{"formula": "short-circuited Hf(0001)/wurtzite Al0.75Sc0.25N(0001)/Hf(0001) capacitor", "case": "8 cation planes thick, ordered alloy with zigzag chains of the rarer cation, hcp Hf strained to fit the film, single domain, planes counted from the interface that the polarization points away from", "xc": "r²SCAN+rVV10", "remark": "not checked against measurements; an interface reacted", "mean cation Bader charge in cation plane 7 [e]": 2.26, "mean cation Bader charge in cation plane 8 [e]": 1.55}
{"formula": "hydroxylated monoclinic HfO2(-111) with 2.3 terminal and 2.3 bridging OH/nm²", "case": "reaction OH* + MeSO3H → O3SMe* + H2O (surface group's replacement), 1.31 nm² cell", "xc": "r²SCAN+rVV10", "remark": "not checked against measurements; a more strongly bound state lies off this path", "adsorption energy before reaction (negative if bound) [eV]": -0.95}
{"formula": "alpha-SnO", "sg": "P4/nmm", "case": "oxygen-site bromine", "xc": "HSE06 + a hydrogenic model with r²SCAN's band mass", "remark": "an unsure finite-size correction; this method missed its lab check", "transition level above valence band (+1/0) [eV]": 0.33, "transition level below conduction band (+1/0) [eV]": 0.01}
{"formula": "reaction of H3PO4 with Ga(OH)2(H2O)–OGa(OH)2(H2O) (model compound for Ga2O3) that cleaves the Ga–O linkage in aqueous solution", "case": "3 further explicit waters, etchant at 1 mol/L, a path on which the metal first binds the new group", "xc": "ωB97M-V/C-PCM//B3LYP-D4", "remark": "this method missed its lab check; the change with temperature is unreliable; the metal has fewer neighbors than in many solids, so may react far more easily than its film; the metal may hold too few waters; ωB97M-V's barriers on metals are below measured ones; forms with a further bridge, which can be much lower, were left out", "log10 of the Eyring rate per bond in s⁻¹ (80 °C, 1 mol/L of etchant)": 6.2, "log10 of the Eyring rate per bond in s⁻¹ (160 °C, 1 mol/L of etchant)": 7.4}
{"formula": "gaseous Os(C6H8)(C6H6) (C6H8 has SMILES C1=CCCC=C1)", "case": "from the crystal with space group P212121, 4 formula units per primitive cell, hypothetical packing copied from the Ru analogue", "xc": "rev-vdW-DF2", "dipole moment [D]": 1.56, "mean Os-C bond length [Å]": 2.206}
{"formula": "Cu2O(100) surface bearing 5.6 bridging OH groups per nm², representing the native oxide of copper", "case": "reaction O-H* + Hf(NEtMe)4 → O-Hf(NEtMe)3* + HNEtMe (Hf(NEtMe)4 = tetrakis(ethylmethylamido)hafnium), 1.43 nm² cell, gas at 10 Pa", "xc": "transition-state theory on rev-vdW-DF2//r²SCAN+rVV10", "remark": "this method missed its lab check on sticking probabilities; an upper limit; no saddle was found", "log10 of the net rate per site in s⁻¹, ignoring competing reactions (150 °C)": 4.1, "log10 of the net rate per site in s⁻¹, ignoring competing reactions (250 °C)": 4.1, "log10 of the net rate per site in s⁻¹, ignoring competing reactions (350 °C)": 4.0, "log10 of the net rate per site in s⁻¹, ignoring competing reactions (450 °C)": 4.0}
{"formula": "intermetallic Hf5Sn3", "sg": "P63/mcm", "case": "r2SCAN structure", "xc": "r2SCAN meta-GGA", "ballistic conductance per area (across the (0001) plane) [×10¹⁵ S/m²]": 0.353, "ballistic conductance per area (across the (10-10) plane) [×10¹⁵ S/m²]": 0.224, "ballistic conductance per area (across the (11-20) plane) [×10¹⁵ S/m²]": 0.222, "ballistic conductance per area (across the (10-11) plane) [×10¹⁵ S/m²]": 0.318}
{"formula": "wurtzite-structure GaN containing 8.33 at.% zinc and 8.33 at.% hafnium relative to total cations", "case": "(0001) film at -2% biaxial strain, one quasi-random Ga40Zn4Hf4N48 cell", "xc": "HSE06 on r²SCAN+rVV10 geometries", "remark": "this method missed its lab check", "calculated band gap (counting any defect levels) [eV]": 2.93}
{"formula": "reaction Al(acac)(CH3)* → Al(acac)* + CH3* on Cu(111)", "case": "acac: acetylacetonate", "xc": "rev-vdW-DF2", "remark": "this method missed its lab check", "activation barrier from the adsorbed reactant [eV]": 1.12}
{"formula": "elementary step CH3CH* → CH3* + CH* on θ-CuAl2(001) with Al termination", "xc": "rev-vdW-DF2", "remark": "this method missed its lab check", "activation barrier from the adsorbed reactant [eV]": 1.62}
{"formula": "Ge-substituted Hf0.5Zr0.5O2 (monoclinic, P21/c) with a Ge cation fraction of 6.25%", "case": "clamped to the polar phase's (001) plane at +1% biaxial strain, in its own lowest orientation, one quasi-random Hf15Zr15Ge2O64 cell", "xc": "r2SCAN meta-GGA", "remark": "not checked against measurements", "energy relative to the polar Pca21 film [meV per formula unit]": -50.9}
{"formula": "reaction cyclo[CH(SiI)CHCHCHCH]* → (Cp)* + SiI* on Si-terminated NiSi2(111)", "xc": "r²SCAN+rVV10//rev-vdW-DF2", "remark": "the same calculation in rev-vdW-DF2 missed its lab check", "activation barrier from the adsorbed reactant [eV]": 0.54}